* In on the P site near the interface of Al2O3 on In-terminated InP(001), 7.8 Å into the InP from interface 2, the lower cation-terminated (001) face of InP against Al2O3, at a site bonded to 4 In: hybrid DFT (HSE06) (remark: one site in one model; a metastable level; includes a wider rearrangement of the stack; this method missed its lab check; includes rebonding) vertical level above valence band of InP (charge +3 to +2) 0.62 eV, relaxation energy after the vertical transition (charge +3 to +2) 0.53 eV, vertical level above valence band of InP (charge +2 to +3) -0.28 eV, relaxation energy after the vertical transition (charge +2 to +3) 0.37 eV, mass-weighted displacement ΔQ between the charge states (+3/+2) 12.9 amu^½ Å